Computed values

Compound & Space group & Method & Calculated band gap [eV] \\
\hline
monoclinic Mn$_5$V$_4$O$_{12}$ & C2/c & r2SCAN+U & 0.66 \\
tetragonal ScNb$_2$O$_6$ & P4$_2$/mnm & r2SCAN0 & 2.23 \\
orthorhombic Cs$_2$TeOF$_4$ & Cmcm & hybrid DFT (HSE06) & 6.70 \\
triclinic KSnO$_2$ & P-1 & DD-RSH-CAM with spin-orbit coupling & 4.79 \\
TaNbO4 & P21 & hybrid DFT (HSE06) & 1.17 \\
monoclinic PbHg$_2$O$_4$ & C2/m & hybrid DFT (HSE06) & 0.93 \\
TiPd2Al3 & P4/mmm & DFT (r2SCAN) & 0.00 \\
orthorhombic La$_2$TiO$_5$ & Pnma & hybrid DFT (HSE06) & 5.12 \\
orthorhombic CaO$_3$ & Aea2 & hybrid DFT (HSE06) & 4.68 \\
monoclinic LiNb$_{10}$O$_{18}$ & P2$_1$/c & r2SCANh & 0.00 \\
tetragonal Ag$_2$CdGeTe$_4$ & I-4 & hybrid DFT (HSE06) & 0.79 \\
tetragonal Ba$_2$Ca$_2$Sb$_2$S & I4/mmm & hybrid DFT (HSE06) & 1.12 \\